| compound | symmetry | system | functional | remark | result |
|---|---|---|---|---|---|
| HfThSi₂O₈ | I4̄m2 | - | DFT (LDA) | - | static relative permittivity 12.7 |
| LaB₆ | Pm3̄m | - | DFT-PBE | doubtful | density of states within about 0.4 eV of the Fermi energy 0.131 states/eV per atom |
| HfSi(101̄0) | P6₃/mmc | 12.9 Å thick film | DFT-PBE | - | mean nearest-neighbor separation 2.684 angstrom; height difference between the highest and lowest nuclei in the film 11.62 angstrom; shortest interatomic distance d_min 2.660 angstrom |
| HgZn₇SeS₇ | Pm | - | DFT-PBE | - | average distance from S to its 4 nearest neighbors 2.398 angstrom; average distance from Se to its 4 nearest neighbors 2.463 angstrom |